{"formula": "Cs3Mn4F16", "sg": "P-1", "xc": "r2SCAN+U", "density [g/cm³]": 3.87, "decomposition energy (negative if stable) [meV/atom]": 11}
{"formula": "BaZnOTe", "sg": "P63mc", "xc": "r²SCAN", "electronic contribution to the dielectric constant from r2SCAN": 5.54}
{"formula": "monoclinic NiMoO3F", "sg": "No. 9", "xc": "r2SCAN+U", "calculated minimum direct band gap [eV]": 1.57}
{"formula": "PbO", "sg": "R3", "xc": "r2SCAN with spin-orbit coupling", "VBM spin splitting (r2SCAN) [meV]": 23, "r2SCAN-calculated Rashba SOC parameter α of the VB edge [eV Å]": 0.20, "r²SCAN VB-edge uniaxial spin fraction [%]": 42, "overall uniaxial spin fraction at the valence band maximum in r²SCAN [%]": 42, "r2SCAN spin splitting at the conduction band minimum [meV]": 170}
{"formula": "orthorhombic Bi2CuO2Br3", "sg": "No. 63", "case": "gap: HSE06, wavelength: 589, thickness: 500", "xc": "HSE06 (with r2SCAN's spin-orbit coupling added)", "calculated band gap with SOC [eV]": 1.14, "calculated Eg^dir − Eg (with SOC) [eV]": 0.56}
{"formula": "rhombohedral AgMnF3", "sg": "No. 167", "xc": "r2SCAN+U", "maximum on-site magnetic moment [μB]": 4.25, "μ_0M_s [T]": 0.00, "magnetic energy difference ΔE = E_other − EFM (lowest-energy other order) [meV per magnetic atom]": -25}
{"formula": "Mg3FeH6", "sg": "Cmcm", "xc": "r²SCAN", "V/N [Å3/atom]": 8.5}
{"formula": "hexagonal DyPdTl", "sg": "No. 189", "xc": "GGA-PBE", "remark": "4f moments left out", "magnetization M [Bohr magnetons per atom]": 0.00}
{"formula": "orthorhombic CrFe2GaGe2", "sg": "No. 65", "xc": "r²SCAN", "decomposition energy (negative if stable) [meV/atom]": 72, "electronic density of states at the Fermi level N(EF) [per eV per atom]": 0.46}
{"formula": "monoclinic YAsOSe2", "sg": "No. 13", "xc": "r²SCAN", "decomposition energy (negative if stable) [meV/atom]": 6}
{"formula": "Ba2CaMg3P4", "sg": "P-4m2", "xc": "HSEsol", "calculated minimum direct band gap [eV]": 1.54, "density [g/cm³]": 3.43, "decomposition energy (negative if stable) [meV/atom]": 113}
{"formula": "hexagonal PH3F2", "sg": "No. 194", "xc": "r2SCAN+D4", "enthalpy of formation [eV per atom]": -1.15}
{"formula": "orthorhombic LuRhF8", "sg": "No. 66", "xc": "r²SCAN", "maximum on-site magnetic moment [μB]": 0.96, "μ_0M_s [T]": 0.00, "magnetic energy difference ΔE = E_other − EFM (lowest-energy other order) [meV per magnetic atom]": -2}
{"formula": "Rb2NaLiO2", "sg": "P4/nmm", "xc": "r²SCAN", "decomposition energy (negative if stable) [meV/atom]": 39}
{"formula": "orthorhombic vanadium(III) oxyfluoride (VOF)", "sg": "No. 29", "xc": "GGA-PBE", "shear elastic modulus [GPa]": 65, "elastic modulus [GPa]": 169}
{"formula": "LaCoSn", "sg": "Pnma", "xc": "r²SCAN", "V/N [Å3/atom]": 23.2}